Task: estimate the DFT-LDA result for Bi substituting for Si (Bi_Si) in orthorhombic ordered Sn₀.₅Si₀.₅O₂ (space group Cmmm) (under +1.5% of biaxial strain in the (001) plane ({001} on the underlying tetragonal axes), 1 in 4) (remark: doubtful).
Answer: net spin moment of the cell 0.230 μB and largest spin moment on one atom 0.047 μB

Q: What does DFT (PBEsol) give for a (100) slab of orthorhombic GePdPtSi (space group Pmn2₁) (5.4 Å film)?
A: The density of states within about 0.2 eV of the Fermi level is 0.436 states/eV per atom.